DFT results

Task: estimate the HSE06 result for the (100) surface of Ti2NbAl3 (space group Cmmm) (9.9 Å film).
Answer: calculated electronic band gap 0.00 eV

Task: estimate the HISS result for a (100)-oriented Sc₂In₃ surface (space group P4/m) (17.7-Å-thick slab).
Answer: calculated electronic band gap 0.00 eV